DFT results

## RbRh5S8 in C2/m
r2SCAN shifted to the HSE06 gap results
refractive index at 27° from [001] at a wavelength of 589 nm: 4.30
index of refraction at 589 nm along a principal axis tilted 43° from a: 4.67
refractive index along the b axis at 589 nm: 5.51

## Ba3GaSb3 in Pnma
r2SCAN+rVV10 results
stiffness coefficient c44: 14.2 GPa
stiffness coefficient c55: 16.1 GPa
stiffness coefficient c66: 13.4 GPa

## LiFePO4 in Pnma
r2SCAN+U results
principal component of the electric field gradient at the phosphorus site: -1.68 ×10²¹ V/m²
EFG asymmetry (P): 0.59

## ScNbB3 in Cmcm
r2SCAN results
average volume of scandium atoms by Bader partitioning: 9.0 Å³
average volume of niobium atoms by Bader partitioning: 13.5 Å³
average volume of boron atoms by Bader partitioning: 10.0 Å³